DFT results

CaCuGe2Pt (space group I-4m2, tetragonal), V_{Ge}⁰, 25-atom cell | HSE06 | density of states within about 0.4 eV of the Fermi level 0.332 states/eV per atom